First-principles data

SiCl2/Ru(0001)
functional: rev-vdW-DF2
remark: this method missed its lab check on binding energies
Gibbs adsorption energy within the harmonic approximation at 200 °C and 10 Pa: -2.05 eV
Gibbs adsorption energy within the harmonic approximation at 300 °C and 10 Pa: -1.80 eV
Gibbs adsorption energy within the harmonic approximation at 400 °C and 10 Pa: -1.54 eV

Si3H8(ads) on Si-terminated MoSi2(112), tetragonal phase
functional: optB88-vdW//rev-vdW-DF2
remark: the same calculation in rev-vdW-DF2 missed its lab check on binding energies
Gibbs adsorption energy within the harmonic approximation at 200 °C and 10 Pa: 0.58 eV
Gibbs adsorption energy within the harmonic approximation at 300 °C and 10 Pa: 0.83 eV
Gibbs adsorption energy within the harmonic approximation at 400 °C and 10 Pa: 1.07 eV